## h-BN, silicon-carbon pair (Si_B–C_N), at the measured lattice, charge +1, spin 1/2, about Cs symmetry, nucleus: B with 2 N at 1.43 to 1.44 Å and 1 C at 1.51 Å, 1.51 Å from the atom with the most spin, mean of 2 alike
HSE06 results
remark: in a test radical the isotropic part was over 25% off the all-electron value
isotropic component of the boron-11 hyperfine interaction: -20.2 MHz
axial part b of the boron-11 hyperfine tensor (where A∥ = a + 2b): 2.31 MHz